DFT results

At the HSE level, Zn₂HgTe₃ (space group No. 1) shows a calculated Eg (direct) of 0.768 eV and a reciprocal of the direction-averaged inverse hole effective mass of 0.321 m_0. At the GGA-PBEsol level, Ba₃As₂S₈ (space group No. 164) (+0.75% biaxial strain in the (0001) plane) shows a cell volume per atom of 26.0 Å³ per atom. According to r2SCAN+rVV10, Pt₆Cu₂Zn (space group No. 69) has a cell volume per atom of 14.0 Å³ per atom. At the DFT-LDA level, Ba3ZrTi2O9 (space group Pmm2) (remark: doubtful) shows a reciprocal of the direction-averaged inverse hole effective mass of 1.253 m_0. At the vdW-DF-cx level, C₆Cl₄S₄ (space group No. 14) (+2.4% uniaxial strain along [001], other dimensions held) shows a reciprocal of the direction-averaged inverse hole effective mass of 3.027 m_0. At the DFT-LDA level, Y₃Pt₂Hg₃ (space group No. 189) (remark: doubtful: it includes the strain energy of another functional's geometry) shows an E_f of -0.89 eV atom⁻¹. According to rVV10, C₄H₁₀N₄O₂ (space group No. 14) has an E_f of -0.25 eV atom⁻¹. At the GGA-PBEsol level, HfMnCoRh (space group No. 216) (+1% uniaxial strain along [001], other dimensions held) shows a calculated bandgap energy of 0.00 eV.